DFT results

- Cu self-adatom at a close-packed step on Cu(100), Ta impurities filling alternate edge positions: transition-state theory on r2SCAN+rVV10 with PBEsol's prefactor (remark: this method missed its lab check on barriers; the slab's magnetism may be an artefact; the added element's arrangement is assumed) rate per path of descending the step by a hop (25 °C) 33 s⁻¹, rate per path of descending the step by a hop (100 °C) 5600 s⁻¹, rate per path of descending the step by a hop (250 °C) 1.9e+06 s⁻¹, rate per path of descending the step by a hop (400 °C) 4.9e+07 s⁻¹